Simulation summary

| Crystal | Case | Functional | Remark | ε(+1/0) − E_VBM, 4H-SiC [eV] |
|---|---|---|---|---|
| H_i near SiO2 on polar-face 4H-SiC (model 3) | 2.4 Å into the amorphous SiO2 from interface 2, the C face, (000-1), of 4H-SiC against SiO2, bonded to 1 O at charge +1, bonded to 1 O at charge -1 | TASK | one site in one model; one charge is only metastable; includes a wider rearrangement of the stack; its rebonding leaves an atom further out short of a bond; involves a charge that breaks a bond of the interface's own; the H stays a proton, with its electrons on the stack's own atoms; its depth differs with its charge; the same calculation in HSE06 missed its lab check | -0.33 |